Calculated properties

[Boltzmann transport at a constant relaxation time (r2SCAN's bands fitted to HSE06's, with spin-orbit coupling)] CsCd4P3 (space group P4/mmm), temperature: 900, bands: hse06, doping: 19: S (ne = 10¹⁹ cm⁻³, T = 900 K, constant τ) = -389 μV/K, conductivity mass of electrons (n = 10¹⁹ cm⁻³, T = 900 K) = 0.33 m0, electron Fermi-surface complexity factor (carrier density 10¹⁹ cm⁻³, T = 900 K) = 3.0, peak thermoelectric power factor (PF) for electrons at 900 K with a constant relaxation time of 10 fs = 61.9 μW/(cm K²), n-type PF_max (best axis, 900 K, τ = 10 fs) = 86.5 μW/(cm K²), n-type PF_best/PF_worst at 900 K and the optimal doping for the best axis = 6.0